Simulation summary

Calculations on PbSrSeO₆ [P312, trigonal] with GGA-PBEsol yield an elastic-constant Debye temperature TD of 351.2 K.
With GGA-PBEsol, we obtain for orthorhombic FeTe₂ (under an applied pressure of 3 GPa) an elastic-constant Debye temperature TD of 384.4 K.
With HSE, we obtain for PtNiAs₂ [P3̄m1, trigonal] an elastic-constant Debye temperature TD of 264.4 K.
Calculations on In₄GeO₈ [C2/m, monoclinic] with GGA-PBEsol yield an elastic-constant Debye temperature TD of 353.3 K.
Calculations on MgZr2Al [P4/mmm] with GGA-PBEsol yield an elastic-constant Debye temperature TD of 365.2 K.
Calculations on MgSr₅Se₄S₂ [C2/m, monoclinic] with PET-MAD-S 1.6 (machine-learned potential) yield an elastic-constant Debye temperature TD of 299.7 K.
With GGA-PBEsol, we obtain for RbTlPb2Cl6 [R3] an elastic-constant Debye temperature TD of 115.8 K.
Calculations on InCu₂Ca [Pmma, orthorhombic] with GGA-PBEsol yield an elastic-constant Debye temperature TD of 283.8 K.
Calculations on SnCaSeO₆ [P312, trigonal] with GGA-PBEsol yield an elastic-constant Debye temperature TD of 471.2 K.
With GGA-PBEsol, we obtain for ordered Ta₀.₂Nb₀.₈N [Amm2, orthorhombic] an elastic-constant Debye temperature TD of 733.2 K.
With rVV10, we obtain for Mg2PbSiP4 [I-4] an elastic-constant Debye temperature TD of 322.8 K.
With GGA-PBEsol, we obtain for Sc3P2Se [Immm] an elastic-constant Debye temperature TD of 506.8 K.
With GGA-PBEsol, we obtain for Os₂O₅ [C2/m, monoclinic] an elastic-constant Debye temperature TD of 359.3 K.
Calculations on PbCa₂Sb₂ [Immm, orthorhombic] with GGA-PBEsol yield an elastic-constant Debye temperature TD of 212.3 K.
Calculations on CaPtO3 [Cmcm] with GGA-PBEsol yield an elastic-constant Debye temperature TD of 446.1 K.
With GGA-PBEsol, we obtain for ScZnSe₂ [P4/mmm, tetragonal] an elastic-constant Debye temperature TD of 292.9 K.
With GGA-PBEsol, we obtain for V₂MgSe₄ [C2/m, monoclinic] an elastic-constant Debye temperature TD of 332.2 K.
Calculations on AlNiMo₃Nb₃ [Pmm2, orthorhombic] with GGA-PBEsol yield an elastic-constant Debye temperature TD of 425.9 K.
Calculations on Mg3SeO2 [Cmc21] with PET-OMAD-S+D3(BJ) (machine-learned potential) yield an elastic-constant Debye temperature TD of 503.1 K.
With HSE, we obtain for IrLa₂Ca [R3̄m, rhombohedral] an elastic-constant Debye temperature TD of 141.5 K.
With GGA-PBEsol, we obtain for AgAuLiLa [R3m, rhombohedral] an elastic-constant Debye temperature TD of 150.3 K.
With r²SCAN, we obtain for NaC₂O₂ [C2/m, monoclinic] an elastic-constant Debye temperature TD of 359.7 K.
With GGA-PBEsol, we obtain for K₂TeCl₄ [I4/mmm, tetragonal] an elastic-constant Debye temperature TD of 163.5 K.
Calculations on PbRu₂Cr [R3̄m, rhombohedral] with SevenNet-l3i5 (machine-learned potential) yield an elastic-constant Debye temperature TD of 250.1 K.
With r²SCAN, we obtain for ZnCoZr [Imma, orthorhombic] an elastic-constant Debye temperature TD of 393.2 K.
Calculations on Pb₄CaSe₄S [I4/m, tetragonal] with PET-OMat-S (machine-learned potential) yield an elastic-constant Debye temperature TD of 206.4 K.
Calculations on Zn₂LaSb [P4/mmm, tetragonal] with GGA-PBEsol yield an elastic-constant Debye temperature TD of 256.1 K.
With HSEsol, we obtain for AlIn₂NAs₂ [P3m1, trigonal] an elastic-constant Debye temperature TD of 294.9 K.
Calculations on MgHgS2 [P-4m2] with GGA-PBEsol yield an elastic-constant Debye temperature TD of 211.0 K.
With MACE-MPA-0 (machine-learned potential), we obtain for Th₄SiGe₃Se₄ [C2/m, monoclinic] an elastic-constant Debye temperature TD of 281.8 K.
Calculations on ScNbO4 [C2/c] with SevenNet-0 (machine-learned potential) yield an elastic-constant Debye temperature TD of 483.0 K.
With GGA-PBEsol, we obtain for ZnZrTi₂ [P4mm, tetragonal] an elastic-constant Debye temperature TD of 344.0 K.